PET-OMAD-S (machine-learned potential) gives Ga4Al3N7 (R3m) a mean atomic volume of 9 Å^3/atom.